rhombohedral SrRh2Cu in R3m, #160 | r2SCAN meta-GGA | d(log moment)/d(log volume): 2.01 | hydrostatic bulk modulus: 74.0 GPa
rhombohedral Ba6In5N in R-3c, #167 | r2SCAN meta-GGA | d(log moment)/d(log volume): 5.92 | hydrostatic bulk modulus: 28.1 GPa
Ti5Mn4Ru in P4/mmm | r2SCAN meta-GGA | d(log moment)/d(log volume): 5.53 | hydrostatic bulk modulus: 88.5 GPa
cubic MnPtCuGa in F-43m, #216 | r2SCAN meta-GGA | d(log moment)/d(log volume): 0.42 | hydrostatic bulk modulus: 156 GPa